Simulation summary

bare Si(100), with buckled dimers (p(2×2)), one impact of a neutral 25 eV Ar atom, incident at 30° from the normal, on a line that passes 0.69 Å from Si at the top and 1.27 Å from Si 1.4 Å below the top, slab at 0 K, depths below the host's highest atom, negative above it by r²SCAN molecular dynamics (remark: one trajectory, not a mean) → Ek(projectile) at t = 51.6 fs 4.68 eV, Ek(projectile) at t = 80.2 fs 2.95 eV, Ek(projectile) at t = 143.5 fs 1.20 eV, Ek(projectile) at t = 212.5 fs 1.69 eV, Ek(projectile) at t = 260.5 fs 1.68 eV
amorphous SiO2 with 4.1 Si-CH3 per nm², one impact of a neutral 25 eV Xe atom, incident along the normal, aimed at a point 0.1 Å from the highest Si atom, on a line that passes 1.28 Å from H 1.7 Å above the top and 1.40 Å from C 0.8 Å above the top, slab at 0 K, depths below the host's highest atom, negative above it by r²SCAN molecular dynamics (remark: the total energy wasn't well conserved; one trajectory, not a mean; a learned potential made the glass) → Ek(projectile) at t = 64.3 fs 9.50 eV, Ek(projectile) at t = 74.8 fs 3.85 eV, Ek(projectile) at t = 155.8 fs 0.26 eV, Ek(projectile) at t = 236.5 fs 0.92 eV, Ek(projectile) at t = 357.6 fs 1.43 eV, Ek(projectile) at t = 438.6 fs 1.56 eV
bare W(110), one impact of a neutral 25 eV H atom, incident along the normal, on a line that passes 0.87 Å from W at the top and 0.84 Å from W 2.1 Å below the top, slab at 0 K, depths below the host's highest atom, negative above it by r²SCAN molecular dynamics (remark: one trajectory, not a mean; leaves out the loss to the electrons, which may be larger) → Ek(projectile) at t = 5.6 fs 25.82 eV, Ek(projectile) at t = 6.5 fs 25.66 eV, Ek(projectile) at t = 18.3 fs 23.33 eV, Ek(projectile) at t = 31.6 fs 21.50 eV, Ek(projectile) at t = 37.7 fs 3.18 eV, Ek(projectile) at t = 43.8 fs 20.79 eV
chlorinated monoclinic HfO2(-111), with 2.3 terminal Cl and 6.9 bridging Cl per nm², one impact of a neutral 50 eV Ar atom, incident along the normal, aimed at a point 0.1 Å from the middle of the widest gap between the top atoms, on a line that passes 0.14 Å from O 0.6 Å below the top and 1.89 Å from Hf 0.1 Å below the top, slab at 0 K, depths below the host's highest atom, negative above it by r²SCAN molecular dynamics (remark: one trajectory, not a mean) → Ek(projectile) at t = 0.8 fs 50.02 eV, Ek(projectile) at t = 5 fs 49.96 eV, Ek(projectile) at t = 9.2 fs 49.53 eV, Ek(projectile) at t = 13.4 fs 48.07 eV, Ek(projectile) at t = 17.7 fs 45.24 eV, Ek(projectile) at t = 22.2 fs 41.74 eV